DFT results

crystal & space group & system & functional & remark & result & lab value \\
\hline
MgCd3S4 & P3m1 & -1.5% uniaxial strain along [0001] & hybrid DFT (HSE06) & - & volume 24.7 Å³/atom & - \\
gamma-InSe & R3m, no. 160 & -3% uniaxial deformation along [1$\bar{1}$00] & CHGNet 0.3.0+D3(BJ) (machine-learned potential) & without LO-TO splitting & top optical phonon 167 cm-1 & unstrained InSe (γ (3R), R3m): highest zone-centre phonon = 225 cm⁻¹ (single crystal, A1 nonpolar mode, Raman scattering) \\